Calculated properties

At the r²SCAN+D3(BJ) level, N(O) in OsYRa2O6 (Fm-3m) (sublattice concentration 1/18) (remark: not the ground state) shows a substitution energy E_sub of 3.8 eV.
According to GGA-PBEsol, the (10-10) surface of ordered W1.5Mo1.5Al (R32) (d_slab = 8.1 Å) has a surface energy of 3.2 J/m2.
At the r2SCAN meta-GGA level, Zr3Se (I-4) shows a density of states within about 0.4 eV of the Fermi energy of 0.736 states/eV per atom.
According to GAM, the (001) surface of Ca2Ni2Ga3 (C2/m) (12.3 Å film) has a surface energy of 1.1 J/m2.
According to r2SCAN meta-GGA, Ni(Cu) in chalcopyrite CuBS2 (sublattice concentration 1/8) has a cell length a of 4.995 angstrom, a c-axis lattice parameter of 8.984 angstrom, a ⟨d⟩ from the doped site to its 4 NNs of 2.228 angstrom and a volume change per atom of -0.373 %.
At the DFT-LDA level, the (110) surface of CsO (Cmce) (d_slab = 10.6 Å) shows a calculated band gap of 0.8 eV.
According to HSE06 hybrid DFT, Sc(Ti) in Rh3Ti (Pm-3m) (sublattice concentration 1/8) has a substitution energy E_sub of 0.2 eV.
According to r2SCAN meta-GGA, S substituting for O (2-fold site) in BaVO3Cl (Pnma) (1 in 24) has a substitution energy E_sub of 3.1 eV.